Calculated properties

When the etch step NF3(g) → F (on 1 Hf) + NF2 (on 1 Hf) (NF3 breaking its N-F bond) on clean (-111) facet of m-HfO2 (1.31 nm² surface cell) is calculated with HSE06-D3(BJ)//r2SCAN+rVV10 (remark: not checked against measurements), the E(TS) − E(adsorbed state) is 0.89 eV, the apparent activation barrier relative to the separated reactants is 0.50 eV, the Ea,rev is 1.24 eV and the effective barrier, defined as the largest rise from any state to a later state is 0.89 eV. When adsorbed atomic O on the (0001) surface of Ru (P63/mmc) (unreconstructed, with the A step (close-packed, with a square microfacet), on the vicinal (01-19) surface with terraces 10.5 Å wide on average, between A and B steps in turn, one O per 8.1 Å of step, with O in the terrace's middle, in an hcp hollow, bonded to 3 Ru of the terrace) is calculated with PBEsol, the Δz above the unrelaxed top layer of the terrace is 1.12 angstrom and the shortest oxygen-ruthenium distance is 1.98 angstrom. We ran r2SCAN on a Ga atom (bonded to 4 O; 3.26 Å from the defect) at interstitial H (charge -1; as H on metal; nearest metals In at 1.9 Å, In at 2.0 Å, Zn at 2.8 Å, In at 2.9 Å and Ga at 3.2 Å) in amorphous multicomponent oxide with In, Ga and Zn cations in a mole ratio of 1:4:1 (remark: such values missed their lab check; a learned potential made the glass; usually not the lowest form at this charge; the sign means little, as η is near 1) and found that its ⁷¹Ga quadrupole coupling constant (C_Q) is 14.3 MHz and its EFG asymmetry parameter η is 1. We ran transition-state theory on optB88-vdW//r2SCAN+rVV10 on the reaction O-H* + Ru(dmpd)2 → O-Ru(dmpd)* + Hdmpd (Ru(dmpd)2 = bis(2,4-dimethylpentadienyl)ruthenium) on methylated a-SiO2 representing SiOCH, with surface densities of 2.8 nm⁻² for Si-CH3 and 1.4 nm⁻² for OH (1.45 nm² surface unit cell, gas-phase pressure of 10 Pa) (remark: r2SCAN+rVV10 missed its lab check on sticking probabilities; one patch of a glass that a learned potential made; the saddle may be that of another motion; the slab may have a lower form) and found that its Arrhenius activation energy of the reaction from the adsorbed state at 250 °C is 1.28 eV, its log k (base 10, k in s⁻¹) for the surface reaction from the adsorbed state at 250 °C is 1.2, its log10 of the reverse rate constant in s⁻¹ at 250 °C is 3.6 and its log10 of the reactive sticking coefficient at 250 °C is -7.0. When the Si_Hf–O_i pair in ordered Hf0.5Zr0.5O2 (Pc, No. 7) (alloy with ordered site occupancies, energetically preferred defect structure taken separately for each charge) is calculated with HSE06 (remark: not checked against measurements), the formation energy relative to the unstrained crystal at -1.5% hydrostatic volume strain, charge +2, Fermi energy at the valence band edge is 179 meV, the formation energy relative to the unstrained crystal at +1.5% hydrostatic volume strain, charge +2, Fermi energy at the valence band edge is -194 meV, the strain-induced shift in formation energy under -2% in-plane biaxial strain on (001), q = +2, EF = E_VBM is 293 meV, the strain-induced shift in formation energy under +2% in-plane biaxial strain on (001), q = +2, EF = E_VBM is -430 meV, the formation energy relative to the unstrained crystal at -1% strain under [100] uniaxial stress, charge +2, Fermi energy at the valence band edge is 105 meV and the formation energy relative to the unstrained crystal at +1% strain under [100] uniaxial stress, charge +2, Fermi energy at the valence band edge is -114 meV. When chain-C6 adsorbed on Al-terminated γ-TiAl(110) (chain-C6: a chain of bare carbon atoms) is calculated with rev-vdW-DF2, the minimum bond length from adsorbed-species carbon to surface titanium is 2.04 angstrom, the minimum bond length from adsorbed-species carbon to surface aluminum is 1.96 angstrom and the longest C-C bond length in the adsorbate is 1.44 angstrom. When a Pd_Al center in α-Al2O3 (net magnetization 0 μB (q = +1), 1 μB (q = 0)) is calculated with HSE06 (remark: such barriers missed their lab check, and real ones can be far lower), the classical barrier to hole trapping by the defect in charge state 0, from configuration-coordinate curves is 0.62 eV and the Marcus-theory energy barrier to hole capture, initial charge 0 is 0.45 eV. When SiCl2I* → SiCl2* + I* on the Si-terminated TaSi2(10-12) surface is calculated with harmonic transition-state theory on optB88-vdW//rev-vdW-DF2 (remark: the same calculation in rev-vdW-DF2 missed its lab check on barriers; the surface itself rearranges), the base-10 logarithm of the per-site reverse rate constant in s⁻¹ at 300 °C and unit coverages is 8.7. We ran PBE0-D3(BJ)//ωB97X-D3(BJ) on the gas-phase dissociative electron attachment e⁻ + GeCl(OH)3 → Ge(OH)3⁻ + Cl (remark: not checked against measurements) and found that its 0 K thermochemical threshold energy is 1.68 eV. When the gas-phase dissociative electron attachment e⁻ + InH2(SiMe3) → InH2 + SiMe3⁻ is calculated with PBE0-D3(BJ)//ωB97X-D3(BJ) (remark: not checked against measurements), the 0 K thermochemical threshold energy is 1.87 eV. We ran r2SCAN-D4//ωB97X-D3(BJ) on the gas-phase ion-pair formation e⁻ + SiCl3(NEtMe) → SiCl2(NEtMe)⁺ + Cl⁻ + e⁻ (remark: not checked against measurements) and found that its 0 K thermochemical threshold energy is 7.70 eV. We ran CCSD(T)//ωB97X-D3(BJ) on ion-pair production in the gas phase (e + P(O)H → PH⁺ + O⁻ + e) (remark: not checked against measurements) and found that its 0 K thermochemical threshold energy is 14.53 eV. We ran optB88-vdW//rev-vdW-DF2 on atomic silicon adsorbed as a layer on Mo(110) (surface cell area 1.12 nm²) and found that its adsorbate formation energy averaged over the layer, 0.9 nm⁻², with chemical potentials set by SiH4(g) and H2(g) is -1.05 eV, its adsorbate formation energy averaged over the layer, 2.7 nm⁻², with chemical potentials set by SiH4(g) and H2(g) is -1.11 eV, its adsorbate formation energy averaged over the layer, 5.3 nm⁻², with chemical potentials set by SiH4(g) and H2(g) is -1.03 eV, its adsorbate formation energy averaged over the layer, 8.0 nm⁻², with chemical potentials set by SiH4(g) and H2(g) is -0.92 eV, its adsorbate formation energy averaged over the layer, 10.7 nm⁻², with chemical potentials set by SiH4(g) and H2(g) is -0.89 eV and its adsorbate formation energy averaged over the layer, 14.3 nm⁻², with chemical potentials set by SiH4(g) and H2(g) is -0.78 eV. When decohesion between adjacent (100) planes in LiF (Fm-3m, No. 225) (interlayer spacing 1.99 Å at the cut, mixed Li/F termination on both faces) is calculated with r2SCAN (remark: not checked against measurements), the Griffith work of fracture after relaxation in a 1×1 in-plane cell (both fracture surfaces together) is 0.878 J m⁻², the rigid decohesion energy (sum over both surfaces, no relaxation) is 0.916 J m⁻², the maximum traction under rigid separation is 8.91 GPa, the opening displacement at peak traction is 0.3 angstrom and the unrelaxed work of separation per bond broken is 0.23 eV. We ran LAK + Boltzmann transport with a constant relaxation time on Li2PdSb (F-43m, No. 216) (at the r2SCAN equilibrium geometry) (remark: the same calculation in r2SCAN missed its lab check on Hall coefficients for a constant mean free path) and found that its ordinary Hall coefficient for ωcτ ≪ 1 at 295 K (RH < 0 for electrons) is 2.23 ×10⁻¹⁰ m³/C. When an O atom (bonded to 3 In and 1 Ga; to 2 In and 1 Ga without the defect; 2.70 Å from the defect) at an O vacancy (charge +2; the missing O was bonded to 4 In and 1 Ga; nearest metals Ga at 2.2 Å, In at 2.2 Å, In at 2.4 Å, In at 2.5 Å and In at 2.6 Å) in amorphous oxide of In and Ga in the atomic ratio 3:1 is calculated with r2SCAN (remark: such values missed their lab check; a learned potential made the glass; includes a lasting rearrangement of the glass), the oxygen-17 quadrupolar coupling C_Q is 2.71 MHz and the EFG asymmetry parameter η is 0.33. When the gas-phase reaction Hf(CH3O)(MeCp)2(CH3) + cyclo[OSiH2OSiH2] → Hf(OSiH2OSiH2OCH3)(MeCp)2(CH3) (second reactant: a molecular model of a siloxane ring of two Si; surface modeled: silica) is calculated with r2SCAN-D4//ωB97X-D3(BJ) (remark: not checked against measurements), the ΔHr(T = 298 K) is -162.4 kJ mol⁻¹. We ran r2SCAN+rVV10 on a single Cu adatom at a close-packed step, with In in every second site of its edge, of Cu(100) (remark: this method missed its lab check on metal adatoms; the adatom is metastable, as it's lower once it enters or rearranges the surface; the added element's arrangement is assumed) and found that its adatom adsorption energy at the lower step edge, referenced to the isolated atom (negative if bound) is -3.909 eV. When a Zn atom (bonded to 3 O; to 4 O without the defect; 2.26 Å from the defect) at an O vacancy (charge 0; the missing O was bonded to 1 In and 3 Zn; nearest metals Zn at 1.6 Å, In at 1.6 Å, Zn at 2.3 Å, Zn at 3.0 Å and Zn at 3.1 Å) in amorphous InGaZnO4 with a low mass density of 4.75 g cm⁻³ is calculated with r2SCAN (remark: not checked against measurements; a learned potential made the glass; includes a lasting rearrangement of the glass; with the core hole its sign may differ), the Zn 1s binding energy shift in the initial-state approximation, relative to the Zn mean in the pristine film is 1.05 eV and the initial-state Zn 1s core-level binding energy shift relative to the same atom in the defect-free structure is 0.83 eV. When the etch step (*Si)2(*SiH)SiH + HCl(g) → (*Si)2SiHCl + *SiH2 (HCl breaking the Si-Si dimer bond; biaxially strained by +2%) on (2×1)-reconstructed Si(100) surface with each dimer atom capped by a single H (1.23 nm² surface cell) is calculated with r2SCAN+rVV10 (remark: this method missed its lab check on barriers), the E_act (adsorbed reactants → TS) is 1.31 eV, the transition state energy ETS referenced to the free reactants is 1.17 eV, the activation energy of the reverse reaction is 2.16 eV and the overall Ea (max. rise from any state to a later state) is 1.31 eV. We ran RPBE ΔSCF on r2SCAN+rVV10 geometries on an N atom (bonded to 3 H, and to Al of the surface) of intact adsorbed NH3 on pristine Al(111) (adsorbate coverage of 0.91 per nm²) (remark: not checked against measurements) and found that its N 1s binding energy shift relative to N bonded to 3 H in gas-phase NH3, with the work function of the adsorbate-free surface added is -0.85 eV. We ran PBEsol on the band of the bend of SiH bonded to three N (mixed with the antisymmetric Si-N stretch of NH bonded to two Si; the higher in wavenumber of 2 such; 3 modes per cell) on β-Si3N4(0001) with 6.0 Si-H and 6.0 NH per nm² (1.5 nm² cell) (remark: not checked against measurements; less sure, as it couples to atoms that were held; rough, from few k-points) and found that its IIR per cell (in-plane, x + y) is 2.3 km/mol. When Ga substituting for Ti at the cation-centred (111) coherent twin boundary in TiN (Fm-3m, No. 225) is calculated with RPBE on r2SCAN geometries (remark: not checked against measurements), the E_seg at the site nearest the fault plane, negative for binding is 0.675 eV and the ΔE_seg (most favorable site near the fault, negative = segregation favored) is -0.095 eV. When inward diffusion of H at the Si-terminated CoSi2(111) surface (2.0 H atoms/nm², from its most stable site up to 2.58 Å deep to that 2.58 to 5.16 Å deep) is calculated with r2SCAN+rVV10 on rescaled rev-vdW-DF2 geometries (remark: not checked against measurements; the thin clean slab is slightly more stable with its upper planes slid), the overall electronic energy barrier (w/o ZPVE) is 0.30 eV. When an isolated pair of neutral Ti and Ir atoms (lowest electronic state found, head-on collision, by centre-of-mass energy) is calculated with scalar-relativistic LDA (remark: not checked against measurements), the internuclear separation at closest approach for E = 300 eV is 0.843 angstrom, the internuclear separation at closest approach for E = 1000 eV is 0.631 angstrom and the internuclear separation at closest approach for E = 3000 eV is 0.4514 angstrom. When gaseous NiS⁻ (doublet, anion of: nickel monosulfide) is calculated with ωB97X-D3(BJ) (remark: a ground state's spin is unsure), the ZPE is 0.029 eV and the harm. freq. is 460 cm^-1. We ran r2SCAN on an In atom (bonded to 5 O; 3.59 Å from the defect) at an O vacancy holding one H (charge +1; as H on metal; the missing O was bonded to 3 In and 1 Ga; nearest metals Ga at 1.8 Å, In at 2.2 Å, In at 2.3 Å, In at 2.3 Å and In at 3.4 Å) in amorphous In-Ga-Zn oxide (In:Ga:Zn = 5:1:3) (remark: not checked against measurements; a learned potential made the glass; without the cell's charged background, about 0.2 eV higher per unit of positive charge; with the core hole its sign may differ) and found that its In 1s binding energy shift in the initial-state approximation, relative to the In mean in the pristine film is -0.10 eV and its initial-state In 1s core-level binding energy shift relative to the same atom in the defect-free structure is -0.02 eV. When wurtzite AlN doped with Zn on 18.8% of cation sites and charge-compensated by vacancies on 6.25% of the N sites (zero pressure, one Al39Zn9N45 SQS, single-domain state) is calculated with HSE06 (remark: not checked against measurements), the stress-form piezoelectric constant (e33) is 1.37 C/m2, the stress-form piezoelectric constant (e31) is -0.49 C/m2, the stress-form piezoelectric constant (e15) is -0.29 C/m2 and the effective thin-film piezoelectric coefficient e31,f is -0.94 C/m2. We ran r2SCAN+rVV10 on Al-doped m-HfO2 (P21/c), 6.25 cat% Al, with 1.56% compensating O vacancies (in-plane lattice fixed to the polar phase's (111) plane at 0% biaxial strain, most stable orientation of this phase, one Hf30Al2O63 special quasirandom structure) (remark: the monoclinic phase is strongly distorted) and found that its Z*(Al), mean is 3.29 e, its Z*(Hf), mean is 5.15 e and its Z*(O), mean is -2.56 e. When the initial uptake of HfCl4 after the inhibitor C6H6 (100 Pa; a full layer wherever it stays) on bare Ru(0001) vs. a-HfO2 (6.7 OH/nm²) (gas-phase precursor at a pressure of 10 Pa) is calculated with transition-state theory on r2SCAN+rVV10 (no better than guessing on published processes) (remark: this method missed its lab check on sticking probabilities; first steps on ideal surfaces, not a film's selectivity; one patch of a glass that a learned potential made; the limits are for a further step that takes 1 s or no time; this approach missed its lab check on selectivity; uptake on HfO2 may be too high; uptake on Ru(0001) is rough), the lower bound on the base-10 logarithm of the uptake rate on Ru(0001) relative to HfO2 at 150 °C is -12.7, the lower bound on the base-10 logarithm of the uptake rate on Ru(0001) relative to HfO2 at 250 °C is -13.5, the upper limit of log10(R_Ru(0001)/R_HfO2) for uptake at 150 °C is -6.4 and the upper limit of log10(R_Ru(0001)/R_HfO2) for uptake at 250 °C is -6.1. We ran RPBE//rev-vdW-DF2 on the reaction Rh(C2H4)(PF3)2* → Rh(PF3)2* + C2H4* on Rh(111) (remark: this method puts whole depositions too far uphill) and found that its reaction energy relative to isolated adsorbed species, without coadsorbate interactions is -0.38 eV. When e + GeH(GeH3) → GeH3 + GeH+ + 2e (dissociative ionization, gas phase) is calculated with ωB97M-V//ωB97X-D3(BJ) (remark: not checked against measurements), the 0 K thermochemical threshold energy is 9.95 eV.